Computed values

amorphous InGaZnO<sub>4</sub> (a-InGaZnO<sub>4</sub>), O atom (bonded to 1 Ga and 3 Zn; 2.67 Å from the defect) at an O vacancy holding one H (charge -1; as H on metal; the missing O was bonded to 1 In, 1 Ga and 1 Zn; nearest metals Ga at 1.8 Å, Zn at 2.1 Å, In at 2.6 Å, Zn at 2.7 Å and Zn at 3.3 Å) by DFT (r2SCAN) (remark: such values missed their lab check; a learned potential made the glass; it may ionize in a larger cell; metals trap two of the electrons, and in HSE06 such forms are almost never as stable as charge +1; includes a lasting rearrangement of the glass; the sign means little, as η is near 1) => ¹⁷O C_Q 2.33 MHz, η (EFG) 0.99